Simulation summary

We ran r²SCAN + T-matrix and Boltzmann transport on Cd substituting for C in 3C-SiC (#216) (1E20 defects/cc, defect charge +4, free-carrier scattering off) (remark: this method missed its lab check on dopants that give free carriers; the defect's scattering is probably a little low) and found that its lattice thermal conductivity at room temperature with defect scattering from force-constant changes only is 228 W/(m·K).

When the Pt interstitial in cubic InP (#216) is calculated with r²SCAN+rVV10 with HSE06 band edges (remark: a lower state may be missing; spin-orbit coupling matters here, and is left out; less sure for a partly filled d or f shell), the (1+/0) donor level above the valence band is 0.46 eV and the (1+/0) donor level below the conduction band is 0.95 eV.

When the reaction Ru(tmm)(CO)3 → Ru(tmm)(CO)2* + CO (Ru(tmm)(CO)3 = tricarbonyl(trimethylenemethane)ruthenium) at a full inhibitor layer of butanal (bound by butanal → C4H8O*; 0.9 per nm²) on amorphous Si3N4 surface with 4.3 NH2 nm⁻² and 4.3 NH nm⁻² (1.16 nm² periodic slab, gas held at 10 Pa) is calculated with transition-state theory on optB88-vdW//r²SCAN+rVV10 (remark: not checked against measurements; an unconfirmed saddle; its edge-sharing tetrahedra may be unusually reactive; one patch of a glass that a learned potential made; the slab has a lower form; with estimated vibrations), the log10 of the net rate per site in s⁻¹ at 150 °C, for this reaction in the absence of competing ones is -9.2, the log10 of the net rate per site in s⁻¹ at 250 °C, for this reaction in the absence of competing ones is -7.5 and the log10 of the net rate per site in s⁻¹ at 350 °C, for this reaction in the absence of competing ones is -6.3.

We ran r2SCAN on an O atom (bonded to 2 In and 1 Ga; 3.83 Å from the defect) at an O vacancy (charge +2; the missing O was bonded to 2 In, 1 Ga and 1 Zn; nearest metals Ga at 2.0 Å, Zn at 2.0 Å, In at 2.2 Å, In at 2.7 Å and In at 2.8 Å) in amorphous InGaZnO4 with a low mass density of 5.53 g cm⁻³ (remark: not checked against measurements; a learned potential made the glass; without the cell's charged background, about 0.2 eV higher per unit of positive charge; with the core hole its sign may differ) and found that its O 1s binding energy shift in the initial-state approximation, relative to the O mean in the pristine film is 0.14 eV and its initial-state O 1s core-level binding energy shift relative to the same atom in the defect-free structure is 0.03 eV.

When CCCHCHCC* → CCHCHCC* + C* on Mo(321) is calculated with r²SCAN+rVV10//rev-vdW-DF2 (remark: the same calculation in rev-vdW-DF2 missed its lab check), the forward activation barrier from the adsorbed reactant is 1.04 eV.

We ran r2SCAN on Cd segregated at the Σ9 (221)[1-10] symmetric tilt grain boundary in fcc Al (on the Al site under the strongest compression, 1 solute/0.96 nm²) (remark: this method missed its lab check) and found that its energy of the segregated solute minus that of the solute on a substitutional site in bulk Al is 0.03 eV.

We ran r2SCAN on an O vacancy with added F near the interface of HfO2/SiO2 on Si0.75Ge0.25(001) strained to Si (on the amorphous SiO2 side, 0.1 Å from interface 1 between SiO2 and the top (001) face of Si0.75Ge0.25) (remark: one site in one model; a metastable level in HSE06; the same calculation in HSE06 missed its lab check) and found that its thermodynamic charge transition level ε(+1/0) referenced to the Si0.75Ge0.25 valence band maximum is 0.41 eV and its thermodynamic charge transition level ε(0/-1) referenced to the Si0.75Ge0.25 valence band maximum is 0.16 eV.

We ran HSE06 ΔSCF on r²SCAN+rVV10 geometries on an O atom (in C2H5O3Zn; bonded to 2 O) of the adsorbed product of the step O-ZnEt* + O3 → O-Zn(CH2CH2-OOOH)* (earlier: ZnEt2 binds at O-H and loses Et as C2H6) on hydroxylated wurtzite ZnO(0001), with 5.6 bridging OH per nm² (coverage 0.92 per nm²) (remark: not checked against measurements; the slab has an unscreened polarization field; the product may have lower forms; less sure, as electrons probably drifted into a level that the hole pulls down) and found that its core-level O 1s binding-energy shift (relative to O bonded to 2 O in gaseous O3) is -9.26 eV.

We ran PBEsol ΔSCF on HSE06 geometries on an Al atom (bonded to 5 O at 1.73 to 2.13 Å; 0.2 Å into the amorphous SiO2 from the SiO2/Al2O3 interface nearest the channel's lower face) in a stack of Al2O3/SiO2 gate stack on Si(001) (remark: atoms' shifts narrowly missed their lab check; one small model of the interface; the frozen core made Al's shifts 12% off in test molecules; includes this model's interface dipole) and found that its Al 2p chemical shift from the average binding energy in the bulk-like region of the amorphous Al2O3 is 0.06 eV, its Al 2p XPS shift (initial-state part, referenced to the average peak position inside the amorphous Al2O3 film) is 0.11 eV and its final-state part of the Al 2p CLS (vs. a-Al2O3 interior mean) is -0.05 eV.

We ran LAK with a full core hole on r²SCAN geometries on an O atom (of a hydroxyl; neighbours Zn at 2.08 Å (which has 4 O), In at 2.17 Å (5 O), In at 2.31 Å (5 O); H at 1.009 Å; 1.01 Å from the defect) at interstitial H (charge +1; as a hydroxyl; nearest metals Zn at 2.4 Å, In at 2.5 Å, In at 2.6 Å, In at 2.7 Å and In at 2.7 Å) in amorphous oxide with a metal composition of In:Ga:Zn = 4:1:1 (spectral broadening 1 eV, measured ZnO peak used as the energy calibration standard) (remark: such values missed their lab check; a learned potential made the glass) and found that its O K-edge onset energy (σ = 0.25 Mb) is 532.87 eV, its normalized first moment of the O K-edge XAS spectrum over 528–548 eV is 539.61 eV, its 1st peak energy in O K-XANES (of 3 peaks) is 534.8 eV, its position of the 2nd of 3 oxygen K-edge absorption peaks is 539.1 eV and its energy of the 3rd of 3 absorption maxima at the oxygen K edge is 545.9 eV.

When Ni substituting for one Ta atom at a depth of 1.3 Å in Al-terminated Al3Ta(110) is calculated with rev-vdW-DF2, the vertical offset of Ni above the highest atoms of the clean substrate is -1.52 Å, the Ni displacement from the ideal lattice site is 0.26 Å, the nearest-neighbor Ni–Al distance is 2.40 Å, the Bader charge on Ni is -1.05 e and the maximal displacement magnitude among host atoms is 0.13 Å.

We ran ωB97M-V//ωB97X-D3(BJ) on the gas-phase dissociative ionization e⁻ + SiCl3(Me-amd) → SiCl3 + Me-amd⁺ (rearranged) + 2 e⁻ (Me-amd: N,N'-dimethylacetamidinato) (remark: not checked against measurements) and found that its thermochemical threshold at 0 K is 12.59 eV.

When Mn on Hf's site in HfZrO4 (Pc) (net spin 2 μB at charge +1 and 3 μB at charge 0) is calculated with DD-r²SCAN (remark: the spin is unsure; may be a broken-symmetry spin state; such values missed their lab check), the emission FWHM at 0 K for electron capture in charge state +1 is 0.51 eV.

We ran r²SCAN-D4//ωB97X-D3(BJ) on the gas-phase dissociation Si(iBu)Cl2 → SiCl2 + iBu (remark: not checked against measurements) and found that its dissociation energy at 0 K is 2.02 eV.

When NiAs-type ScTe (after r2SCAN structural relaxation) is calculated with HSE06 + Boltzmann transport with a constant mean free path (remark: the same calculation in r2SCAN missed its lab check; without dispersion, so weakly bound layers or chains may lie too far apart; so anisotropic that a polycrystal's value can lie far from the mean), the low-field ordinary Hall constant at 295 K for a field applied along the a direction (positive if hole-like) is -1.87 ×10⁻¹⁰ m³/C, the ordinary weak-field Hall coefficient at 295 K with the field along the c axis (negative for electron-like carriers) is 10.9 ×10⁻¹⁰ m³/C and the ordinary Hall effect (OHE) coefficient averaged over orientations at 295 K (weak field, negative for electrons) is 2.40 ×10⁻¹⁰ m³/C.

When the reaction O-H* + O-SiPh(OMe)2* → (O)2SiPh(OMe)* + MeOH (later ligand exchange; following O-H* + SiPh(OMe)3 → O-SiPh(OMe)2* + MeOH; the grafted Si is bonded to one O of the surface) on amorphous SiO2 with 4.1 OH per nm² (1.45 nm² cell) is calculated with HSE06-D3(BJ)//r²SCAN+rVV10 (remark: r2SCAN+rVV10 missed its lab check on barriers; a lower path may exist; may be largely strain; one patch of a glass that a learned potential made), the barrier height is 1.96 eV and the ΔE‡_rev (adsorbed products) is 0.84 eV.